Computed values

Within OFR2, Ga1 In1 Y1 Zr1 in P4mm (constrained to the ScZrInGa lattice) (remark: doubtful) is found to have an average Fermi velocity of 3.117 10⁵ m/s.